Relaxed structures from a DFT study of these cases:
- tris(acetylacetonato)ruthenium adsorbed on amorphous Al2O3 with 7.2 OH per nm²
- the reaction O-H* + Ru(acac)3 → O-Ru(acac)2* + Hacac (Ru(acac)3 = tris(acetylacetonato)ruthenium) on amorphous Al2O3 with 7.2 OH per nm²
- the reaction Ru(acac)3 → Ru(acac)2* + acac* (Ru(acac)3 = tris(acetylacetonato)ruthenium) on amorphous Al2O3 with 7.2 OH per nm²

They can include metastable forms and reference structures, such as a clean host or a free molecule. Learned potentials proposed many of the starting structures, and made any amorphous part.

A slab (Al72C10H41O126Ru, net moment 1 μB), relaxed in r2SCAN+rVV10 with the first 104 atoms held:
250
Lattice="14.9465 0 0 -0.4733 14.8365 0 0 0 35" pbc="T T F"
H 10.179 3.767 6
H 2.469 11.185 6
H 1.038 0.044 6.198
H 8.275 7.462 6.198
H 3.041 3.541 6.731
H 10.277 10.959 6.731
O 0.355 0.411 6.761
O 10.582 3.503 6.828
O 7.592 7.829 6.761
O 2.872 10.921 6.828
H 12.92 3.476 7.071
H 5.21 10.894 7.071
O 3.419 3.941 7.52
O 10.655 11.36 7.52
H 5.532 0.909 7.611
H 12.769 8.327 7.611
O 12.959 4.206 7.703
H 6.51 6.627 7.696
O 5.249 11.624 7.703
H 13.746 14.045 7.696
O 0.908 3.279 7.923
O 9.609 5.759 7.856
O 8.144 10.697 7.923
O 1.899 13.177 7.856
O 2.869 1.349 8.008
O 5.553 1.782 8.013
O 10.106 8.767 8.008
O 12.79 9.2 8.013
O 9.796 0.95 8.106
Al 0.861 1.464 8.097
Al 9.611 2.621 8.104
O 7.967 3.343 8.13
Al 11.228 4.802 8.081
O 2.086 8.368 8.106
Al 8.097 8.882 8.097
Al 1.901 10.039 8.104
O 0.257 10.761 8.13
Al 3.518 12.22 8.081
O 6.422 5.827 8.281
O 13.659 13.245 8.281
Al 8.092 5.105 8.485
Al 0.382 12.523 8.485
Al 4.02 2.601 8.626
O 11.853 6.381 8.639
Al 11.257 10.019 8.626
O 4.143 13.8 8.639
O 14.058 1.818 8.656
O 6.348 9.236 8.656
Al 2.06 4.405 8.78
Al 10.14 7.227 8.85
Al 9.296 11.824 8.78
Al 2.43 14.646 8.85
Al 14.329 3.702 8.858
Al 6.62 11.12 8.858
O 3.364 5.818 9.201
O 10.6 13.236 9.201
Al 6.812 2.434 9.336
O 10.482 3.667 9.326
Al 14.048 9.853 9.336
O 2.772 11.086 9.326
Al 10.332 0.011 9.432
O 1.192 0.202 9.424
Al 2.622 7.429 9.432
O 8.428 7.62 9.424
O 5.396 3.583 9.509
O 0.506 5.039 9.528
Al 5.085 5.312 9.5
O 12.633 11.001 9.509
O 7.743 12.458 9.528
Al 12.322 12.73 9.5
O 2.82 3.28 9.972
O 10.057 10.698 9.972
Al 12.64 7.015 10.114
Al 4.93 14.433 10.114
O 6.635 0.832 10.174
Al 13.199 1.684 10.16
O 8.344 5.219 10.245
O 13.872 8.251 10.174
Al 5.489 9.102 10.16
O 0.634 12.638 10.245
O 11.574 0.961 10.329
O 3.864 8.38 10.329
O 13.266 3.426 10.36
O 5.556 10.844 10.36
O 3.74 0.205 10.503
O 10.977 7.623 10.503
O 8.234 2.634 10.619
O 0.524 10.052 10.619
Al 7.493 6.852 10.739
O 1.411 7.275 10.674
Al -0.216 14.27 10.739
O 8.648 14.694 10.674
Al 9.451 3.925 10.782
Al 1.741 11.344 10.782
O 5.783 6.028 10.955
O 13.02 13.446 10.955
O 13.334 5.786 11.122
O 5.624 13.205 11.122
Al 0.322 5.853 11.183
Al 7.559 13.271 11.183
O 14.385 0.993 11.252
O 6.675 8.411 11.252
Al 7.978 1.094 11.604
Al 0.268 8.512 11.604
Al 2.666 3.552 11.643
Al 9.895 10.987 11.64
Al 12.509 4.323 11.7
Al 4.796 11.751 11.717
O 10.7 4.461 11.958
O 2.988 11.89 11.952
Al 2.945 0.41 12.094
Al 11.05 0.926 12.078
Al 10.181 7.841 12.089
Al 3.345 8.326 12.076
O 1.135 4.379 12.199
O 8.626 6.935 12.212
O 8.365 11.797 12.199
O 0.914 14.364 12.185
O 4.009 4.328 12.506
O 11.256 11.759 12.499
O 9.549 1.699 12.57
O 2.828 2.102 12.583
O 12.36 2.057 12.643
O 0.138 6.923 12.618
O 1.845 9.117 12.564
O 10.08 9.536 12.584
O 7.393 14.337 12.623
Al 5.184 5.737 12.685
O 4.647 9.434 12.665
Al 12.433 13.179 12.677
O 6.629 1.68 12.768
O 13.92 9.117 12.814
Al 13.953 1.239 12.9
Al 6.24 8.648 12.901
O 3.705 6.903 13.06
O 10.973 14.343 13.057
O 11.397 7.229 13.174
O 3.631 14.599 13.243
O 6.646 4.753 13.319
O 13.918 12.198 13.3
O 12.688 4.54 13.509
O 6.224 7.051 13.526
O 5 11.918 13.504
O 13.478 14.475 13.524
Al 7.815 6.275 13.702
Al 0.156 13.722 13.692
Al 5.44 0.751 13.811
Al 6.636 3.092 13.83
Al 10.823 4.834 13.815
Al 12.669 8.213 13.802
Al 13.857 10.561 13.794
O 14.467 2.534 13.943
Al 0.696 3.833 13.881
Al 7.886 11.276 13.884
Al 3.204 12.357 13.853
Al 3.668 3.406 14.046
O 6.798 9.899 13.967
Al 10.882 10.832 14.026
Al 9.477 2.036 14.313
Al 0.341 6.874 14.319
Al 1.837 9.482 14.287
Al 7.57 14.269 14.328
Al 12.569 2.81 14.449
O 9.101 5.15 14.352
Al 4.857 10.262 14.429
O 1.492 12.728 14.398
O 5.058 2.434 14.503
O 10.798 3.151 14.541
O 12.312 9.897 14.5
O 3.085 10.631 14.561
H 8.668 4.223 14.655
O 8.079 2.931 14.796
O 2.06 3.111 14.813
O 0.11 5.205 14.799
O 0.402 10.434 14.793
O 9.28 10.538 14.788
H 0.816 11.375 14.814
O 1.257 0.151 14.872
O 9.52 0.317 14.886
O 3.955 5.078 14.912
Al 3.506 6.977 14.924
O 13.633 7.226 14.935
O 8.552 7.452 14.916
O 1.765 7.782 14.883
O 11.177 12.496 14.905
O 7.376 12.617 14.856
Al 10.769 14.403 14.918
O 5.956 14.675 14.955
Al 13.157 5.44 15.086
O 4.569 8.521 15.146
O 12.355 1.111 15.152
O 11.378 5.759 15.321
O 3.731 13.205 15.451
Al 8.745 9.054 15.631
Al 5.536 12.94 15.584
Al 1.499 1.665 15.733
Al 2.138 14.004 15.678
Al 9.854 6.515 15.845
H 12.952 0.917 15.884
O 13.099 3.815 15.939
H 3.982 5.01 15.882
H 11.259 12.409 15.867
O 5.391 11.118 15.961
H 4.806 8.473 16.081
H 13.903 3.401 16.339
O 10.274 8.296 16.327
H 6.176 10.725 16.392
O 2.812 0.806 16.634
O 0.199 2.257 16.738
O 3.538 6.694 16.693
O 10.925 14.11 16.689
O 7.611 9.564 16.843
H 10.81 8.571 17.069
H 11.1 0 17.238
H 2.901 7.16 17.232
O 9.203 5.877 17.306
O 6.239 13.226 17.269
O 1.5 13.291 17.279
H 9.26 4.937 17.472
H 7.375 8.922 17.514
H 1.973 12.481 17.508
H 8.828 13.61 17.45
H 0.173 1.826 17.601
C 6.826 13.962 18.104
O 4.049 14.239 18.242
H 12.589 14.483 18.324
C 8.259 13.655 18.381
Ru 2.186 14.803 18.445
C 6.649 0.168 18.802
C 5.273 0.273 18.813
O 0.725 0.477 18.774
H 8.309 12.65 18.811
H 13.275 1.209 19.115
H 3.56 1.647 19.1
H 8.718 14.363 19.07
C 13.398 0.133 19.248
H 7.235 0.858 19.392
C 14.364 14.639 19.474
C 4.537 1.355 19.573
H 5.088 2.296 19.568
H 12.293 14.624 20.063
O 2.138 13.783 20.183
C -0.221 13.663 20.408
H 4.356 1.048 20.604
C 1.09 13.327 20.754
H 13.927 13.191 20.962
H 1.986 11.572 21.555
C 1.353 12.392 21.896
H 0.435 11.994 22.32
H 1.908 12.92 22.675

A slab (Al72C10H41O126Ru, net moment 1 μB), relaxed in r2SCAN+rVV10 with the first 104 atoms held:
250
Lattice="14.9465 0 0 -0.4733 14.8365 0 0 0 35" pbc="T T F"
H 10.179 3.767 6
H 2.469 11.185 6
H 1.038 0.044 6.198
H 8.275 7.462 6.198
H 3.041 3.541 6.731
H 10.277 10.959 6.731
O 0.355 0.411 6.761
O 10.582 3.503 6.828
O 7.592 7.829 6.761
O 2.872 10.921 6.828
H 12.92 3.476 7.071
H 5.21 10.894 7.071
O 3.419 3.941 7.52
O 10.655 11.36 7.52
H 5.532 0.909 7.611
H 12.769 8.327 7.611
O 12.959 4.206 7.703
H 6.51 6.627 7.696
O 5.249 11.624 7.703
H 13.746 14.045 7.696
O 0.908 3.279 7.923
O 9.609 5.759 7.856
O 8.144 10.697 7.923
O 1.899 13.177 7.856
O 2.869 1.349 8.008
O 5.553 1.782 8.013
O 10.106 8.767 8.008
O 12.79 9.2 8.013
O 9.796 0.95 8.106
Al 0.861 1.464 8.097
Al 9.611 2.621 8.104
O 7.967 3.343 8.13
Al 11.228 4.802 8.081
O 2.086 8.368 8.106
Al 8.097 8.882 8.097
Al 1.901 10.039 8.104
O 0.257 10.761 8.13
Al 3.518 12.22 8.081
O 6.422 5.827 8.281
O 13.659 13.245 8.281
Al 8.092 5.105 8.485
Al 0.382 12.523 8.485
Al 4.02 2.601 8.626
O 11.853 6.381 8.639
Al 11.257 10.019 8.626
O 4.143 13.8 8.639
O 14.058 1.818 8.656
O 6.348 9.236 8.656
Al 2.06 4.405 8.78
Al 10.14 7.227 8.85
Al 9.296 11.824 8.78
Al 2.43 14.646 8.85
Al 14.329 3.702 8.858
Al 6.62 11.12 8.858
O 3.364 5.818 9.201
O 10.6 13.236 9.201
Al 6.812 2.434 9.336
O 10.482 3.667 9.326
Al 14.048 9.853 9.336
O 2.772 11.086 9.326
Al 10.332 0.011 9.432
O 1.192 0.202 9.424
Al 2.622 7.429 9.432
O 8.428 7.62 9.424
O 5.396 3.583 9.509
O 0.506 5.039 9.528
Al 5.085 5.312 9.5
O 12.633 11.001 9.509
O 7.743 12.458 9.528
Al 12.322 12.73 9.5
O 2.82 3.28 9.972
O 10.057 10.698 9.972
Al 12.64 7.015 10.114
Al 4.93 14.433 10.114
O 6.635 0.832 10.174
Al 13.199 1.684 10.16
O 8.344 5.219 10.245
O 13.872 8.251 10.174
Al 5.489 9.102 10.16
O 0.634 12.638 10.245
O 11.574 0.961 10.329
O 3.864 8.38 10.329
O 13.266 3.426 10.36
O 5.556 10.844 10.36
O 3.74 0.205 10.503
O 10.977 7.623 10.503
O 8.234 2.634 10.619
O 0.524 10.052 10.619
Al 7.493 6.852 10.739
O 1.411 7.275 10.674
Al -0.216 14.27 10.739
O 8.648 14.694 10.674
Al 9.451 3.925 10.782
Al 1.741 11.344 10.782
O 5.783 6.028 10.955
O 13.02 13.446 10.955
O 13.334 5.786 11.122
O 5.624 13.205 11.122
Al 0.322 5.853 11.183
Al 7.559 13.271 11.183
O 14.385 0.993 11.252
O 6.675 8.411 11.252
Al 7.978 1.094 11.604
Al 0.268 8.512 11.604
Al 2.666 3.552 11.643
Al 9.896 10.987 11.64
Al 12.509 4.323 11.7
Al 4.796 11.75 11.716
O 10.701 4.461 11.958
O 2.988 11.89 11.952
Al 2.946 0.409 12.094
Al 11.05 0.926 12.079
Al 10.181 7.841 12.089
Al 3.346 8.326 12.076
O 1.134 4.379 12.198
O 8.626 6.935 12.212
O 8.365 11.797 12.198
O 0.915 14.365 12.185
O 4.01 4.327 12.505
O 11.256 11.759 12.498
O 9.548 1.699 12.571
O 2.83 2.102 12.583
O 12.36 2.057 12.644
O 0.138 6.923 12.618
O 1.845 9.117 12.564
O 10.08 9.536 12.584
O 7.392 14.338 12.623
Al 5.184 5.736 12.685
O 4.647 9.432 12.666
Al 12.432 13.178 12.677
O 6.627 1.68 12.769
O 13.921 9.117 12.814
Al 13.953 1.238 12.9
Al 6.239 8.647 12.901
O 3.705 6.902 13.06
O 10.973 14.343 13.057
O 11.398 7.228 13.173
O 3.63 14.6 13.245
O 6.646 4.752 13.319
O 13.919 12.197 13.3
O 12.688 4.539 13.509
O 6.225 7.049 13.526
O 5 11.915 13.503
O 13.478 14.474 13.523
Al 7.815 6.274 13.702
Al 0.156 13.72 13.691
Al 5.441 0.75 13.814
Al 6.637 3.091 13.832
Al 10.824 4.834 13.815
Al 12.669 8.213 13.802
Al 13.857 10.56 13.795
O 14.468 2.533 13.944
Al 0.694 3.835 13.879
Al 7.885 11.276 13.882
Al 3.207 12.354 13.853
Al 3.668 3.404 14.043
O 6.799 9.897 13.968
Al 10.882 10.831 14.026
Al 9.477 2.036 14.314
O 9.102 5.148 14.349
Al 0.342 6.875 14.319
Al 1.838 9.482 14.287
Al 7.571 14.269 14.328
Al 12.568 2.809 14.45
Al 4.859 10.262 14.431
O 1.495 12.729 14.396
O 5.058 2.434 14.508
O 10.798 3.151 14.541
O 12.312 9.896 14.5
O 3.087 10.629 14.562
H 8.671 4.227 14.656
O 8.078 2.926 14.799
O 2.059 3.114 14.809
O 0.11 5.205 14.799
O 0.403 10.433 14.793
O 9.279 10.538 14.786
H 0.817 11.374 14.815
O 1.253 0.148 14.872
O 9.522 0.315 14.887
O 3.957 5.076 14.909
Al 3.507 6.977 14.923
O 13.633 7.226 14.935
O 8.552 7.45 14.916
O 1.767 7.782 14.884
O 11.179 12.495 14.903
O 7.374 12.618 14.852
Al 10.77 14.402 14.919
O 5.957 14.677 14.96
Al 13.158 5.44 15.086
O 4.572 8.52 15.147
O 12.356 1.111 15.152
O 11.379 5.759 15.321
O 3.736 13.204 15.451
Al 8.742 9.054 15.628
Al 5.541 12.94 15.591
Al 1.495 1.666 15.725
Al 2.141 14.006 15.671
Al 9.857 6.518 15.846
H 12.954 0.916 15.883
O 13.099 3.815 15.939
H 3.983 5.011 15.879
H 11.266 12.408 15.865
O 5.392 11.119 15.963
H 4.827 8.466 16.076
H 13.902 3.401 16.34
O 10.272 8.299 16.326
H 6.175 10.726 16.398
O 2.827 0.822 16.611
O 0.198 2.254 16.735
O 3.541 6.684 16.691
O 10.932 14.106 16.688
O 7.603 9.559 16.838
H 10.811 8.578 17.065
H 2.923 7.166 17.238
H 10.645 14.834 17.241
O 9.205 5.873 17.304
O 6.294 13.207 17.269
O 1.509 13.304 17.279
H 9.299 4.938 17.48
H 7.386 8.926 17.525
H 1.973 12.491 17.512
H 8.875 13.581 17.511
H 0.188 1.835 17.605
C 6.857 14.027 18.043
H 4.366 2.282 18.183
O 4.082 14.265 18.186
H 12.637 14.484 18.307
C 8.272 13.734 18.409
Ru 2.222 14.823 18.424
C 6.671 0.311 18.595
C 5.295 0.401 18.584
O 0.766 0.493 18.778
C 4.536 1.626 19.038
H 8.287 12.785 18.952
H 8.715 14.51 19.033
H 7.247 1.077 19.094
H 13.31 1.192 19.139
C 13.443 0.114 19.243
H 3.545 1.407 19.536
C 14.412 14.627 19.46
H 5.066 2.175 19.817
H 12.34 14.577 20.049
O 2.194 13.776 20.147
C -0.164 13.63 20.365
C 1.151 13.294 20.701
H 13.988 13.137 20.907
H 1.993 11.477 21.416
C 1.422 12.321 21.809
H 0.506 11.956 22.268
H 2.043 12.799 22.568

A slab (Al72H28O122), relaxed in r2SCAN+rVV10 with the first 104 atoms held:
222
Lattice="14.9465 0 0 -0.4733 14.8365 0 0 0 35" pbc="T T F"
H 10.179 3.767 6
H 2.469 11.185 6
H 1.038 0.044 6.199
H 8.275 7.462 6.199
H 3.041 3.541 6.731
H 10.277 10.959 6.731
O 0.355 0.411 6.761
O 10.582 3.503 6.829
O 7.592 7.829 6.761
O 2.872 10.921 6.829
H 12.92 3.476 7.071
H 5.21 10.895 7.071
O 3.419 3.941 7.52
O 10.655 11.36 7.52
H 5.532 0.909 7.611
H 12.769 8.327 7.611
O 12.959 4.206 7.703
H 6.51 6.627 7.696
O 5.249 11.624 7.703
H 13.746 14.045 7.696
O 0.907 3.279 7.923
O 9.609 5.759 7.856
O 8.144 10.697 7.923
O 1.899 13.177 7.856
O 2.869 1.349 8.008
O 5.553 1.782 8.013
O 10.105 8.767 8.008
O 12.79 9.2 8.013
O 9.796 0.95 8.106
Al 0.861 1.464 8.097
Al 9.611 2.621 8.104
O 7.967 3.343 8.13
Al 11.228 4.802 8.081
O 2.086 8.368 8.106
Al 8.097 8.883 8.097
Al 1.901 10.039 8.104
O 0.257 10.761 8.13
Al 3.518 12.22 8.081
O 6.423 5.827 8.281
O 13.659 13.245 8.281
Al 8.091 5.105 8.485
Al 0.382 12.523 8.485
Al 4.02 2.601 8.626
O 11.853 6.381 8.639
Al 11.257 10.019 8.626
O 4.143 13.8 8.639
O 14.057 1.818 8.656
O 6.348 9.236 8.656
Al 2.06 4.405 8.78
Al 10.14 7.227 8.85
Al 9.296 11.824 8.78
Al 2.43 14.646 8.85
Al 14.329 3.701 8.858
Al 6.619 11.12 8.858
O 3.364 5.818 9.201
O 10.6 13.236 9.201
Al 6.812 2.434 9.336
O 10.482 3.667 9.326
Al 14.049 9.853 9.336
O 2.772 11.086 9.326
Al 10.332 0.011 9.432
O 1.192 0.202 9.424
Al 2.622 7.429 9.432
O 8.428 7.62 9.424
O 5.396 3.583 9.509
O 0.506 5.039 9.528
Al 5.085 5.312 9.5
O 12.633 11.001 9.509
O 7.743 12.458 9.528
Al 12.322 12.73 9.5
O 2.82 3.28 9.972
O 10.057 10.698 9.972
Al 12.64 7.015 10.114
Al 4.93 14.433 10.114
O 6.635 0.832 10.174
Al 13.199 1.684 10.16
O 8.344 5.219 10.245
O 13.872 8.251 10.174
Al 5.489 9.102 10.16
O 0.634 12.638 10.245
O 11.574 0.961 10.329
O 3.864 8.38 10.329
O 13.266 3.426 10.36
O 5.556 10.844 10.36
O 3.74 0.205 10.503
O 10.977 7.623 10.503
O 8.234 2.634 10.619
O 0.524 10.053 10.619
Al 7.493 6.852 10.739
O 1.411 7.275 10.674
Al -0.217 14.27 10.739
O 8.648 14.694 10.674
Al 9.451 3.925 10.781
Al 1.741 11.344 10.781
O 5.783 6.028 10.955
O 13.02 13.446 10.955
O 13.334 5.786 11.122
O 5.624 13.205 11.122
Al 0.323 5.853 11.183
Al 7.559 13.271 11.183
O 14.385 0.993 11.252
O 6.675 8.411 11.252
Al 7.978 1.094 11.604
Al 0.268 8.512 11.604
Al 2.66 3.553 11.642
Al 9.898 10.971 11.642
Al 12.512 4.328 11.702
Al 4.802 11.747 11.7
O 10.707 4.466 11.951
O 2.997 11.883 11.952
Al 2.94 0.41 12.088
Al 11.05 0.922 12.084
Al 10.178 7.829 12.087
Al 3.341 8.34 12.083
O 1.125 4.376 12.193
O 8.618 6.936 12.215
O 8.362 11.794 12.192
O 0.91 14.35 12.211
O 4 4.341 12.503
O 11.241 11.755 12.501
O 9.549 1.7 12.57
O 2.821 2.099 12.576
O 0.147 6.921 12.622
O 1.841 9.119 12.57
O 10.054 9.516 12.576
O 7.382 14.338 12.621
O 12.364 2.046 12.661
Al 5.183 5.751 12.685
O 4.654 9.466 12.662
Al 12.423 13.169 12.689
O 6.633 1.693 12.766
O 13.874 9.114 12.771
Al 13.955 1.241 12.897
Al 6.246 8.66 12.898
O 3.725 6.922 13.064
O 10.963 14.339 13.064
O 11.38 7.192 13.178
O 3.668 14.605 13.179
O 6.64 4.77 13.325
O 13.882 12.187 13.326
O 12.704 4.536 13.512
O 6.23 7.068 13.529
O 4.994 11.952 13.511
O 13.47 14.487 13.532
Al 7.816 6.285 13.71
Al 0.111 13.71 13.712
Al 5.421 0.786 13.782
Al 6.647 3.109 13.827
Al 10.84 4.868 13.81
Al 12.662 8.203 13.781
Al 13.885 10.529 13.835
Al 3.13 12.292 13.807
Al 0.682 3.842 13.873
Al 7.922 11.262 13.872
O 14.488 2.509 13.962
Al 3.669 3.43 14.045
O 6.783 9.926 13.965
Al 10.91 10.85 14.046
Al 9.486 2.06 14.316
O 9.111 5.165 14.337
Al 0.343 6.878 14.327
Al 1.776 9.476 14.313
O 1.401 12.584 14.344
Al 7.578 14.299 14.325
O 5.061 2.453 14.497
Al 12.558 2.796 14.461
O 10.802 3.178 14.525
O 12.299 9.869 14.503
Al 4.847 10.217 14.457
O 3.089 10.599 14.532
H 8.695 4.255 14.664
H 0.982 11.674 14.659
O 8.077 2.933 14.79
O 2.054 3.12 14.786
O 0.112 5.204 14.808
O 0.37 10.348 14.801
O 9.294 10.538 14.784
O 7.346 12.622 14.805
O 1.333 0.047 14.924
O 9.5 0.335 14.879
O 3.947 5.084 14.913
Al 3.509 6.984 14.935
O 13.627 7.218 14.92
O 1.792 7.752 14.884
O 11.199 12.5 14.909
Al 10.741 14.4 14.934
O 5.916 14.636 14.917
O 8.537 7.446 14.954
Al 13.163 5.437 15.098
Al 5.456 12.858 15.093
O 12.309 1.1 15.173
O 4.605 8.523 15.169
O 11.389 5.759 15.342
O 3.68 13.174 15.342
Al 8.767 9.054 15.646
Al 1.531 1.64 15.655
O 13.116 3.794 15.94
H 3.984 5.029 15.885
Al 9.86 6.497 15.87
O 5.403 11.214 15.941
H 11.244 12.449 15.881
Al 2.157 13.937 15.866
H 12.636 0.985 16.074
H 4.946 8.402 16.064
O 10.275 8.295 16.342
H 6.208 10.827 16.344
O 3.036 0.882 16.366
H 13.917 3.407 16.35
O 3.623 6.688 16.698
O 10.828 14.087 16.691
O 0.34 2.19 16.792
O 7.566 9.603 16.778
H 10.958 8.625 16.925
H 3.608 1.166 17.078
O 9.275 5.726 17.282
H 3.061 7.184 17.292
O 1.468 13.289 17.295
H 10.29 14.602 17.291
H 1.581 12.37 17.531
H 0.174 1.667 17.578
H 8.377 5.807 17.596
H 7.482 9.192 17.638

A slab (Al72C15H49O128Ru, net moment 1 μB), relaxed in r2SCAN+rVV10 with the first 104 atoms held:
265
Lattice="14.9465 0 0 -0.4733 14.8365 0 0 0 35" pbc="T T F"
H 10.179 3.767 6
H 2.469 11.185 6
H 1.038 0.044 6.198
H 8.275 7.462 6.198
H 3.041 3.541 6.731
H 10.277 10.959 6.731
O 0.355 0.411 6.761
O 10.582 3.503 6.828
O 7.592 7.829 6.761
O 2.872 10.921 6.828
H 12.92 3.476 7.071
H 5.21 10.894 7.071
O 3.419 3.941 7.52
O 10.655 11.36 7.52
H 5.532 0.909 7.611
H 12.769 8.327 7.611
O 12.959 4.206 7.703
H 6.51 6.627 7.696
O 5.249 11.624 7.703
H 13.746 14.045 7.696
O 0.908 3.279 7.923
O 9.609 5.759 7.856
O 8.144 10.697 7.923
O 1.899 13.177 7.856
O 2.869 1.349 8.008
O 5.553 1.782 8.013
O 10.106 8.767 8.008
O 12.79 9.2 8.013
O 9.796 0.95 8.106
Al 0.861 1.464 8.097
Al 9.611 2.621 8.104
O 7.967 3.343 8.13
Al 11.228 4.802 8.081
O 2.086 8.368 8.106
Al 8.097 8.882 8.097
Al 1.901 10.039 8.104
O 0.257 10.761 8.13
Al 3.518 12.22 8.081
O 6.422 5.827 8.281
O 13.659 13.245 8.281
Al 8.092 5.105 8.485
Al 0.382 12.523 8.485
Al 4.02 2.601 8.626
O 11.853 6.381 8.639
Al 11.257 10.019 8.626
O 4.143 13.8 8.639
O 14.058 1.818 8.656
O 6.348 9.236 8.656
Al 2.06 4.405 8.78
Al 10.14 7.227 8.85
Al 9.296 11.824 8.78
Al 2.43 14.646 8.85
Al 14.329 3.702 8.858
Al 6.62 11.12 8.858
O 3.364 5.818 9.201
O 10.6 13.236 9.201
Al 6.812 2.434 9.336
O 10.482 3.667 9.326
Al 14.048 9.853 9.336
O 2.772 11.086 9.326
Al 10.332 0.011 9.432
O 1.192 0.202 9.424
Al 2.622 7.429 9.432
O 8.428 7.62 9.424
O 5.396 3.583 9.509
O 0.506 5.039 9.528
Al 5.085 5.312 9.5
O 12.633 11.001 9.509
O 7.743 12.458 9.528
Al 12.322 12.73 9.5
O 2.82 3.28 9.972
O 10.057 10.698 9.972
Al 12.64 7.015 10.114
Al 4.93 14.433 10.114
O 6.635 0.832 10.174
Al 13.199 1.684 10.16
O 8.344 5.219 10.245
O 13.872 8.251 10.174
Al 5.489 9.102 10.16
O 0.634 12.638 10.245
O 11.574 0.961 10.329
O 3.864 8.38 10.329
O 13.266 3.426 10.36
O 5.556 10.844 10.36
O 3.74 0.205 10.503
O 10.977 7.623 10.503
O 8.234 2.634 10.619
O 0.524 10.052 10.619
Al 7.493 6.852 10.739
O 1.411 7.275 10.674
Al -0.216 14.27 10.739
O 8.648 14.694 10.674
Al 9.451 3.925 10.781
Al 1.741 11.344 10.781
O 5.783 6.028 10.955
O 13.02 13.446 10.955
O 13.334 5.786 11.122
O 5.624 13.205 11.122
Al 0.322 5.853 11.183
Al 7.559 13.271 11.183
O 14.385 0.993 11.252
O 6.675 8.411 11.252
Al 7.978 1.094 11.604
Al 0.268 8.512 11.604
Al 2.677 3.569 11.64
Al 9.901 10.975 11.649
Al 12.521 4.329 11.688
Al 4.792 11.747 11.694
O 10.715 4.451 11.948
O 2.982 11.903 11.942
Al 2.944 0.43 12.085
Al 11.052 0.906 12.085
Al 10.184 7.832 12.095
Al 3.331 8.343 12.079
O 1.134 4.375 12.183
O 8.615 6.958 12.248
O 8.376 11.788 12.228
O 0.912 14.364 12.213
O 4.021 4.351 12.5
O 11.247 11.746 12.51
O 9.554 1.698 12.563
O 2.823 2.119 12.578
O 0.154 6.912 12.62
O 1.832 9.123 12.562
O 4.631 9.489 12.632
O 10.079 9.523 12.598
O 7.372 14.344 12.616
O 12.371 2.011 12.675
Al 5.192 5.778 12.7
Al 12.419 13.156 12.687
O 6.672 1.728 12.79
O 13.871 9.091 12.774
Al 13.968 1.224 12.897
Al 6.231 8.691 12.892
O 3.733 6.939 13.07
O 10.947 14.323 13.068
O 11.384 7.163 13.173
O 3.692 14.656 13.161
O 13.898 12.187 13.29
O 6.656 4.817 13.364
O 12.743 4.486 13.482
O 6.227 7.109 13.544
O 4.96 11.988 13.487
O 13.459 14.474 13.536
Al 0.105 13.706 13.702
Al 5.44 0.819 13.779
Al 6.663 3.153 13.84
Al 10.874 4.833 13.784
Al 7.817 6.364 13.783
Al 12.641 8.202 13.817
Al 13.892 10.53 13.8
Al 3.104 12.302 13.793
Al 0.699 3.829 13.856
O 6.716 9.981 13.938
Al 7.943 11.221 13.932
O 14.517 2.48 13.967
Al 3.678 3.448 14.047
Al 10.895 10.805 14.049
Al 9.485 2.06 14.301
Al 0.356 6.88 14.323
Al 1.77 9.479 14.306
Al 7.576 14.287 14.317
O 9.159 5.231 14.376
Al 4.814 10.238 14.426
O 1.382 12.592 14.358
O 5.081 2.482 14.507
Al 12.571 2.763 14.456
O 10.814 3.157 14.52
O 12.337 9.901 14.496
O 3.061 10.622 14.506
H 8.712 4.28 14.679
H 0.959 11.658 14.652
O 8.122 3.017 14.789
O 2.065 3.122 14.791
O 0.134 5.194 14.79
O 0.369 10.369 14.788
O 7.34 12.62 14.812
O 1.311 0.052 14.921
O 9.483 0.344 14.879
O 3.945 5.093 14.902
O 13.637 7.2 14.922
O 1.792 7.765 14.872
O 9.31 10.5 14.866
O 11.187 12.493 14.913
Al 10.728 14.38 14.935
O 5.922 14.654 14.914
Al 3.526 7.019 14.956
Al 13.219 5.396 15.064
O 8.495 7.486 15.113
Al 5.422 12.885 15.054
O 12.305 1.074 15.189
O 4.58 8.561 15.177
O 11.465 5.66 15.306
O 3.653 13.217 15.309
Al 1.52 1.644 15.641
Al 9.979 6.532 15.702
O 10.659 8.27 15.813
O 13.152 3.754 15.93
H 4.009 5.046 15.872
Al 8.909 9.039 15.949
O 5.315 11.271 15.905
H 11.241 12.414 15.879
Al 2.127 13.933 15.857
H 12.658 0.955 16.078
H 4.889 8.585 16.105
H 6.134 10.843 16.222
H 13.953 3.351 16.329
O 3.002 0.872 16.382
H 11.34 8.503 16.449
O 3.556 6.639 16.696
O 7.43 9.886 16.683
O 10.757 14.077 16.703
O 0.336 2.182 16.798
H 3.625 1.176 17.039
H 8.29 12.321 17.102
O 9.564 6.081 17.342
H 3.598 7.365 17.322
O 1.478 13.266 17.307
H 10.235 14.651 17.262
H 1.431 12.316 17.403
H 0.187 1.639 17.573
H 10.11 5.407 17.748
H 9.54 11.256 17.71
H 6.786 4.971 17.828
H 5.126 5.59 17.835
O 9.241 8.646 17.82
O 4.869 8.992 17.841
C 7.528 10.504 17.848
H 9.513 7.69 17.872
C 8.53 11.621 17.907
C 5.961 5.275 18.474
O 6.992 7.358 18.615
C 5.228 9.738 18.744
C 6.549 10.371 18.855
H 8.531 12.133 18.865
H 5.643 4.449 19.107
C 6.391 6.457 19.276
Ru 8.048 8.828 19.417
H 3.882 11.094 19.663
H 6.624 11.093 19.661
H 3.438 9.388 19.864
C 4.271 10.088 19.854
O 9.185 7.325 20.194
O 9.143 10.261 20.302
H 11.339 5.793 20.496
C 6.078 6.557 20.646
H 11.144 11.883 20.736
H 4.777 10.11 20.82
C 10.191 7.524 20.941
C 10.162 10.024 21.039
H 5.526 5.737 21.083
O 6.968 8.719 21.112
C 10.897 6.271 21.374
C 10.683 8.77 21.357
C 6.34 7.653 21.46
C 10.822 11.26 21.574
H 10.17 5.571 21.786
H 11.56 8.758 21.989
H 11.68 6.465 22.103
H 10.092 11.84 22.141
H 11.678 11.034 22.205
C 5.842 7.677 22.875
H 5.141 8.506 22.999
H 5.347 6.748 23.15
H 6.678 7.862 23.551
